1. B at a subsurface interstitial site of Si-terminated TaSi₂(101̄2), 1.0 B atoms/nm², most stable site 2.15 to 4.3 Å deep: rev-vdW-DF2 lowest of the three vibrational frequencies of B (host atoms fixed) 474 1/cm, middle of three vibrational eigenfrequencies with only the B atom free to move 531 1/cm, highest of the three B normal-mode frequencies in a rigid host 644 1/cm
2. subsurface interstitial B under the stepped Mo(321) surface, 1.8 B atoms/nm², most stable site 2.15 to 4.3 Å deep: rev-vdW-DF2 lowest of the three vibrational frequencies of B (host atoms fixed) 563 1/cm, middle of three vibrational eigenfrequencies with only the B atom free to move 566 1/cm, highest of the three B normal-mode frequencies in a rigid host 902 1/cm
3. transition state for diffusion of B into the Si-terminated tetragonal MoSi2(112) surface, 1.2 B atoms/nm², between its most stable site up to 2.15 Å deep and that 2.15 to 4.3 Å deep: rev-vdW-DF2 frozen-host vibration frequency of the boron atom for the softer of its two modes transverse to the path 512 1/cm, B vib. freq. (fixed host, higher of 2 modes ⊥ to path) 742 1/cm
4. an extra B atom in amorphous Ta2N, in one cell, at the highest saddle of the easiest endless path, with nearby atoms N 1.55, Ta 2.19, Ta 2.20, Ta 2.31, Ta 2.33, Ta 2.34, Ta 2.77 Å away: r2SCAN (remark: a learned potential made the glass; no mode is imaginary here, as the unstable one also moves the host) lowest of the three B vibrational frequencies with host atoms fixed 452 1/cm, rigid-host ν_vib(B) for the middle of the three modes 582 1/cm, highest of the three normal-mode frequencies of boron in a rigid host 786 1/cm
5. the transition state for diffusion of B into the Al-terminated RuAl(100) surface, 1.4 B atoms/nm², between its most stable site on the surface and that up to 2.15 Å deep: rev-vdW-DF2 frozen-host vibration frequency of the boron atom for the softer of its two modes transverse to the path 553 1/cm, B vib. freq. (fixed host, higher of 2 modes ⊥ to path) 854 1/cm
6. Ru(0001) with subsurface interstitial B, 1.7 B atoms/nm², most stable site 2.15 to 4.3 Å deep: rev-vdW-DF2 lowest of the three vibrational frequencies of B (host atoms fixed) 646 1/cm, middle of three vibrational eigenfrequencies with only the B atom free to move 699 1/cm, highest of the three B normal-mode frequencies in a rigid host 700 1/cm
7. single B atom inserted into amorphous MoN, in one cell, at the most stable site, with nearby atoms N 1.42, N 1.44, N 1.48, Mo 2.41, Mo 2.55, Mo 2.66 Å away: r2SCAN (remark: a learned potential made the glass) lowest of the three B vibrational frequencies with host atoms fixed 469 1/cm, rigid-host ν_vib(B) for the middle of the three modes 861 1/cm, highest of the three normal-mode frequencies of boron in a rigid host 1089 1/cm
8. atomic boron on Pt(111), 2.1 B atoms/nm², most stable site: rev-vdW-DF2 lowest of the three vibrational frequencies of B (host atoms fixed) 523 1/cm, middle of three vibrational eigenfrequencies with only the B atom free to move 525 1/cm, highest of the three B normal-mode frequencies in a rigid host 552 1/cm
9. transition-state structure for B diffusing into the Cu(111) slab, 2.0 B atoms/nm², between its most stable site up to 2.15 Å deep and that 2.15 to 4.3 Å deep: rev-vdW-DF2 frozen-host vibration frequency of the boron atom for the softer of its two modes transverse to the path 469 1/cm, B vib. freq. (fixed host, higher of 2 modes ⊥ to path) 613 1/cm
10. Al/Ni-terminated NiAl(110) with B at the transition state for inward diffusion, 1.4 B atoms/nm², between its most stable site up to 2.15 Å deep and that 2.15 to 4.3 Å deep: rev-vdW-DF2 frozen-host vibration frequency of the boron atom for the softer of its two modes transverse to the path 581 1/cm, B vib. freq. (fixed host, higher of 2 modes ⊥ to path) 795 1/cm